Pb3SbTe2 [Immm] by r2SCAN+rVV10 => width of the hyperbolic range of photon energy 0.21 eV, chroma C* 5, lightness L* 86, redness a* -3, yellowness b* -4, least plasma energy over polarisations 2.95 eV